Ba$_{2}$IrH$_{5}$ (space group I4mm) was studied in r2SCAN (remark: doubtful), where its hole mass (harmonic mean over directions) equals 2.622 m_e.
Sr$_{3}$Ti$_{2}$SnO$_{9}$ (space group P-3m1) ([11-20] axis strained by -3.6%, remaining dimensions unchanged) was studied in r2SCAN, where its energy relative to the unstrained cell equals 17.72 meV/atom and its uniaxial stress, positive in tension equals -13.19 GPa.
Ag$_{2}$In$_{2}$SeS$_{3}$ (space group Pm) was studied in PET-OMat-S (machine-learned potential), where its shear modulus (Hill average) equals 12.49 GPa, its Young's modulus (Hill average) equals 33.38 GPa, its highest zone-centre vibration of the computed cell equals 332.0 cm⁻¹, its energy of mixing from AgInS2 and AgInSe2 in the Pmn21 structure equals -1.955 meV/atom, its Poisson's ratio (Hill average) equals 0.337 and its longitudinal speed of sound in a polycrystal equals 3.235 km/s.
Within mBEEF, Nb4V2CN5 (space group P3m1) is found to have a density of states within about 0.4 eV of the Fermi level of 0.334 states/eV per atom.